{"formula": "Se2 Ta2 Te4 W1", "sg": "P3m1, no. 156", "xc": "r2SCAN+rVV10", "ρ_calc [g cm⁻³]": 8.67}
{"formula": "Br4 K1 Li1 Sr1", "sg": "P21/m, no. 11", "xc": "r2SCAN+rVV10 shifted to the HSE06 gap", "static refractive index n(0)": 1.73, "ε_∞": 3.00, "real part of the complex refractive index at 589 nm": 1.76, "optical birefringence (λ → ∞)": 0.017, "birefringence at 589 nm": 0.016, "Abbe no.": 36}
{"formula": "Au1 Pd2 Sn4", "sg": "R-3m, no. 166", "xc": "r2SCAN", "stiffness coefficient c11 [GPa]": 123, "stiffness coefficient c12 [GPa]": 81.9, "stiffness coefficient c13 [GPa]": 69.4, "stiffness coefficient c33 [GPa]": 155, "stiffness coefficient c44 [GPa]": 29.0, "stiffness coefficient c14 [GPa]": -2.6}
{"formula": "Sr2CrO5", "sg": "C2/m", "xc": "HSE06", "theoretical minimum direct band gap [eV]": 2.14, "theoretical fundamental gap including spin–orbit effects [eV]": 2.13}
{"formula": "H6 K5 Rb1", "sg": "C2/m, no. 12", "xc": "r2SCAN", "nearest-neighbour bond length d(K–H) [Å]": 2.78, "nearest-neighbour bond length d(Rb–H) [Å]": 2.92}
{"formula": "Ga2 Pt7 Sn1", "sg": "I4/mmm, no. 139", "xc": "r2SCAN", "cell volume per atom [A^3/atom]": 16.4}
{"formula": "Ag1 Au2 In1 Sr1", "sg": "I-4m2, no. 119", "xc": "r2SCAN", "G [GPa]": 17.6, "Young's modulus E [GPa]": 48.7, "Poisson ratio": 0.38, "ρ_calc [g cm⁻³]": 9.87, "bulk modulus −V(∂P/∂V) [GPa]": 68.3, "elastic anisotropy (universal index)": 0.59}
{"formula": "Fe1 Mn1 Te2", "sg": "P-4m2, no. 115", "xc": "HSE06", "theoretical energy gap [eV]": 1.60}
{"formula": "Ge4 La3 Rh2", "sg": "C2/m, no. 12", "xc": "r2SCAN", "stiffness coefficient c44 [GPa]": 26.3, "stiffness coefficient c55 [GPa]": 50.7, "stiffness coefficient c66 [GPa]": 34.8, "stiffness coefficient c15 [GPa]": -16.9, "stiffness coefficient c25 [GPa]": -15.3, "stiffness coefficient c35 [GPa]": -19.1}
{"formula": "CH8CuN2O5P2", "sg": "C2/c, no. 15", "xc": "HSE06", "theoretical energy gap [eV]": 4.04}
{"formula": "K2CaSi4O10", "sg": "P-1", "xc": "HSE06", "theoretical energy gap [eV]": 6.19}
{"formula": "Al1 Nb1 Pt6", "sg": "P4/mmm, no. 123", "xc": "r2SCAN", "cell volume per atom [A^3/atom]": 15.2}
{"formula": "Pd5 Sb1 Ti6", "sg": "Cmmm, no. 65", "xc": "r2SCAN", "EFG V_zz (Sb) [×10²¹ V/m²]": -15.0, "η of the EFG at Sb": 0.11, "magnitude of e²qQ/h at the Sb site [MHz]": 197, "highest Sb NQR frequency [MHz]": 59.1}
{"formula": "Ag6 Ca2 Ga3", "sg": "P-62m, no. 189", "xc": "r2SCAN", "average atomic basin volume of calcium from Bader analysis [Å3]": 14.8, "average atomic basin volume of silver from Bader analysis [Å3]": 22.3, "average atomic basin volume of gallium from Bader analysis [Å3]": 21.2}
{"formula": "Ag1 Br5 Na4", "sg": "R-3m, no. 166", "xc": "r2SCAN+SOC", "VB spin splitting [meV]": 0.00, "valence-band spin-splitting coefficient α [eV Å]": 0.00, "energy separation of the spin-split conduction bands [meV]": 0.00, "CB spin-splitting coefficient α [eV Å]": 0.00}
{"formula": "B4 Nb1 U1", "sg": "P6/mmm, no. 191", "xc": "r2SCAN", "unscreened plasma frequency [eV]": 3.56, "Fermi-surface rms average of v_F [×10⁵ m/s]": 3.68, "figure of merit ρ_0λ [×10⁻¹⁶ Ω m²]": 16.6, "ω_p,min [eV]": 2.52, "Drude plasma energy (maximum over directions) [eV]": 3.98, "product of bulk resistivity and mean free path (ρ_0λ) along the optimal axis [×10⁻¹⁶ Ω m²]": 13.2}
{"formula": "Au2 Bi2 Ca1", "sg": "P21/m, no. 11", "xc": "r2SCAN+rVV10", "Im ε_inter at ħω = 3 eV": 15, "Im ε_inter at ħω = 5 eV": 5.6}
{"formula": "Sc12In3Ga", "sg": "P4/mmm", "xc": "r2SCAN", "density of electronic states at ε_F [per eV per atom]": 0.62}
{"formula": "Au1 K1 O2 Tl2", "sg": "Pnnm, no. 58", "xc": "r2SCAN+rVV10", "formation energy from the elements [eV atom⁻¹]": -0.77}
{"formula": "ordered BaMg0.5Zn1.5Ga2", "sg": "P-4m2, no. 115", "xc": "r2SCAN", "real part of the dielectric function at 633 nm": -0.06, "imaginary permittivity ε″ at 633 nm": 15}
{"formula": "KHg(CN)2Cl·H2O", "sg": "Pnma, no. 62", "xc": "r2SCAN+rVV10", "formation energy from the elements [eV atom⁻¹]": -0.51}
{"formula": "Nb2 Pd1 Ti1", "sg": "P4mm, no. 99", "xc": "r2SCAN", "bare Drude plasma energy [eV]": 4.45, "smallest eigenvalue of the unscreened plasma frequency tensor [eV]": 3.47, "position of the lowest plasmon resonance [eV]": 11.78, "−ε_1/ε_2 at 633 nm": 0.36, "α_s (opaque sample) [%]": 34, "visible light transmission (VLT) through a 10 nm film [%]": 18}
{"formula": "BaCaZr2O6", "sg": "Cmmm", "xc": "r2SCAN", "bulk modulus [GPa]": 157}
{"formula": "Mn1 Rh9 Sc2", "sg": "P4/mmm, no. 123", "xc": "r2SCAN", "(ρλ)_max (worst transport axis) [×10⁻¹⁶ Ω m²]": 12.8}